Simulation summary

Within LAK, a neutral C monovacancy in inverse perovskite Sc$_{3}$AlC (40-atom supercell, elemental reference states) (remark: doubtful: it includes the strain energy of another functional's geometry) is found to have a formation energy of 2.0 eV.

The (001) face of face-centered cubic Ir (d$_{slab}$ = 5.8 Å) was studied in DFT-PBE, where its density of states within about 0.2 eV of the Fermi level equals 1.248 states/eV per atom.

ScIn$_{3}$O$_{6}$ (Cm) was studied in MACE-MPA-0 (machine-learned potential), where its volume equals 13 Å³/atom.

Al$_{2}$CO (P$\bar{6}$m2) was studied in HSE06@PBE, where its computed band gap equals 2.8 eV.

The (11$\bar{2}$0) face of In$_{2}$NAs (R3m) (d$_{slab}$ = 3.9 Å) was studied in PET-MAD-S 1.6 (machine-learned potential), where its surface energy equals 0.4 J/m2.

Within DFT-PBE, Zn$_{5}$Se$_{4}$Te (I$\bar{4}$m2) is found to have a computed widest gap near the Fermi level of 1.088 eV and a computed gap between filled and empty levels of 1.088 eV.

Within PET-OMAD-S+D3(BJ) (machine-learned potential), Bi$_{2}$Sb$_{2}$Te$_{3}$Se$_{3}$ (Pm) is found to have a formation energy of -0.2 eV/atom.

Within DFT-PBE, the (111) surface of Tl (Im-3m) (5.7 Å film) is found to have a work function of 3.7 eV. Experiment gives Tl (β, Im-3m) a work function of 3.78 eV (polycrystal, 533 K, photoemission).